DFT results

According to DFT-r2SCAN, Zn18TaW17N36 [P-6m2] has a bulk modulus K of 286 GPa.

According to DFT-r2SCAN, RbLiSe2O7 [P-1] has an EST (hole) of 0.971 eV and a self-trapped hole level depth of 2.52 eV.

At the r2SCAN+U level, a (1 1 1)-oriented surface of ZnMo2O4 [Fd-3m] shows an adsorption energy E_ads of NH3 on a surface metal or metalloid cation of -1.72 eV.

According to DFT-r2SCAN, Cu2CdSiSe3S [Cm] has a density of 5.18 g/cm^3, an energy relative to competing phases of 7 meV atom⁻¹ and a crystal binding energy relative to isolated atoms of 3.52 eV per atom.

At the DFT-r2SCAN level, Ca2Hf3O8 [C2/m] shows a volume per atom of 14 Å³ per atom.

At the DFT-r2SCAN level, GdAlF6 [Fm-3m] shows a calculated band-gap energy of 6.3 eV.

According to DFT-HSE06, Al2BiP [P-4m2] has a calculated band-gap energy of 0.6 eV.

At the DFT-HSE06 level, MgZn4S5 [I-4] shows a calculated Eg^dir of 3.65 eV.